First-principles data

1. Zr2Si in I4/mcm: r2SCAN+rVV10 density of electronic states g(E) within roughly 0.4 eV on either side of the Fermi level 0.518 states/eV per atom
2. tetragonal YPt$_{9}$Ga$_{2}$ in P4/mmm, no. 123, neutral missing Pt atom (site 2 of 4), supercell of 24 atoms: r2SCAN+SOC density of electronic states g(E) within roughly 0.4 eV on either side of the Fermi level 0.577 states/eV per atom
3. monoclinic AuSn$_{3}$ in C2, no. 5, neutral missing Sn atom (14-fold site), supercell of 32 atoms: optPBE-vdW density of electronic states g(E) within roughly 0.4 eV on either side of the Fermi level 0.437 states/eV per atom
4. TiTa5Al2C4 in P3m1, Hf substituting for Ti, 1 in 4: HISS (remark: doubtful: the cell isn't fully relaxed) density of electronic states g(E) within roughly 0.4 eV on either side of the Fermi level 0.206 states/eV per atom
5. tetragonal Sr$_{5}$Ge$_{3}$ in I4/mcm, no. 140, As dopant on a Ge site (9-fold site), site fraction 1/12: PBEsol (remark: doubtful: it relaxed to a cell whose proportions differ from the given one's by over 8%) density of electronic states g(E) within roughly 0.4 eV on either side of the Fermi level 0.425 states/eV per atom
6. orthorhombic PdPtNi$_{4}$B$_{2}$ in Amm2, no. 38: AM05 density of electronic states g(E) within roughly 0.4 eV on either side of the Fermi level 0.747 states/eV per atom
7. MgY2ScC in P4/mmm, Cd substituting for Sc, 1 in 6: r2SCAN density of electronic states g(E) within roughly 0.4 eV on either side of the Fermi level 0.775 states/eV per atom
8. trigonal ordered Zr$_{0.25}$Ti$_{0.75}$V$_{2}$ in P3m1, no. 156, Fe dopant on a vanadium site (site 1 of 4), site fraction 1/24: r2SCAN density of electronic states g(E) within roughly 0.4 eV on either side of the Fermi level 1.671 states/eV per atom
9. hexagonal WAl$_{5}$ in P6$_{3}$22, no. 182, Nb dopant on a W site, site fraction 1/6: LDA density of electronic states g(E) within roughly 0.4 eV on either side of the Fermi level 0.191 states/eV per atom
10. SnSi7 in P21/m, In substituting for Sn, 1 in 8: HSE06 density of electronic states g(E) within roughly 0.4 eV on either side of the Fermi level 0.123 states/eV per atom
11. tetragonal SrGa$_{6}$ in P4/mmm, no. 123, neutral H at an interstitial site, supercell of 28 atoms: PBEsol density of electronic states g(E) within roughly 0.4 eV on either side of the Fermi level 0.313 states/eV per atom
12. monoclinic Ba$_{6}$Zn$_{3}$InGe$_{4}$ in C2, no. 5: SOGGA density of electronic states g(E) within roughly 0.4 eV on either side of the Fermi level 0.645 states/eV per atom
13. tetragonal Rh$_{2}$PdAl$_{3}$ in P4/mmm, no. 123, Hg dopant on an Al site (8-fold site), 8.33% Hg doping: MS-PBEl density of electronic states g(E) within roughly 0.4 eV on either side of the Fermi level 0.358 states/eV per atom
14. tetragonal TiCo$_{2}$Al$_{5}$ in I4/mmm, no. 139, Ru dopant on a Co site, site fraction 1/8: r2SCAN+rVV10 density of electronic states g(E) within roughly 0.4 eV on either side of the Fermi level 0.452 states/eV per atom
15. orthorhombic Zr$_{3}$Ti$_{2}$NbSn$_{2}$Pb in Amm2, no. 38: OFR2 density of electronic states g(E) within roughly 0.4 eV on either side of the Fermi level 0.711 states/eV per atom
16. tetragonal CaPd$_{2}$GeSi in P4/nmm, no. 129, neutral missing Si atom, supercell of 40 atoms: optB88-vdW density of electronic states g(E) within roughly 0.4 eV on either side of the Fermi level 0.467 states/eV per atom
17. orthorhombic Ru$_{8}$BeSn$_{15}$ in Imm2, no. 44: HSE12s density of electronic states g(E) within roughly 0.4 eV on either side of the Fermi level 0.455 states/eV per atom
18. Ag9Zn2Ga in P4/mmm, neutral Zn-on-Ag antisite (site 4 of 4), 24-atom cell: LDA density of electronic states g(E) within roughly 0.4 eV on either side of the Fermi level 0.284 states/eV per atom
19. orthorhombic V$_{3}$WMn$_{4}$ in Pmmm, no. 47: HSE06 density of electronic states g(E) within roughly 0.4 eV on either side of the Fermi level 0.354 states/eV per atom
20. tetragonal Y$_{5}$Ag in P4/mmm, no. 123, Zr dopant on an Y site (site 1 of 3), site fraction 1/20: r2SCAN+SOC density of electronic states g(E) within roughly 0.4 eV on either side of the Fermi level 1.375 states/eV per atom
21. Pd2AgSe4 in I41/amd, Cu substituting for Ag, 1 in 4: v2-sregTM density of electronic states g(E) within roughly 0.4 eV on either side of the Fermi level 0.491 states/eV per atom
22. monoclinic HfTa$_{2}$TiO$_{8}$ in Cm, no. 8, N dopant on an O site (site 4 of 8), site fraction 1/24: BEEF-vdW density of electronic states g(E) within roughly 0.4 eV on either side of the Fermi level 0.253 states/eV per atom
23. tetragonal MgMoPt$_{6}$ in P4/mmm, no. 123: HSE06 density of electronic states g(E) within roughly 0.4 eV on either side of the Fermi level 0.472 states/eV per atom
24. W2Cr2CN3 in P-6m2, neutral C vacancy, 32-atom cell: optB88-vdW density of electronic states g(E) within roughly 0.4 eV on either side of the Fermi level 0.553 states/eV per atom
25. hexagonal BaLaPt$_{8}$B$_{2}$ in P6/mmm, no. 191, neutral B on the Pt site (6-fold site), supercell of 36 atoms: PBEsol density of electronic states g(E) within roughly 0.4 eV on either side of the Fermi level 0.382 states/eV per atom
26. W4Mo5 in I4/mmm, Re substituting for W, 1 in 12: HSE03 density of electronic states g(E) within roughly 0.4 eV on either side of the Fermi level 0.484 states/eV per atom
27. monoclinic Ag$_{2}$Sn$_{2}$SiGeSe$_{8}$ in C2, no. 5: TM density of electronic states g(E) within roughly 0.4 eV on either side of the Fermi level 0.358 states/eV per atom
28. monoclinic Au$_{7}$Cd$_{2}$Ga$_{2}$ in C2/m, no. 12: HSE06 density of electronic states g(E) within roughly 0.4 eV on either side of the Fermi level 0.245 states/eV per atom
29. inverse Heusler Mn$_{2}$CoGa in F$\bar{4}$3m, no. 216: rev-vdW-DF2 (remark: doubtful) density of electronic states g(E) within roughly 0.4 eV on either side of the Fermi level 0.548 states/eV per atom, spin polarization ratio near the Fermi energy 57.11 %, highest spin moment of any atom 2.522 μB
30. tetragonal Nb$_{2}$PtPd$_{9}$ in P4/mmm, no. 123, In dopant on a Pd site (site 3 of 4), site fraction 1/18: MS0 density of electronic states g(E) within roughly 0.4 eV on either side of the Fermi level 0.692 states/eV per atom
31. tetragonal TaNi$_{14}$Ga in P4/mmm, no. 123, neutral missing Ni atom (site 2 of 5), supercell of 32 atoms: r2SCAN density of electronic states g(E) within roughly 0.4 eV on either side of the Fermi level 0.902 states/eV per atom, spin polarization ratio near the Fermi energy -63.70 %, total spin magnetic moment of the cell 12.98 μB, highest spin moment of any atom 0.979 μB
32. CaTcF6 in Fm-3m: rev-vdW-DF2 (remark: doubtful: the average over energy may be far from the value at the Fermi level itself, and can even change the other way) density of electronic states g(E) within roughly 0.4 eV on either side of the Fermi level 1.028 states/eV per atom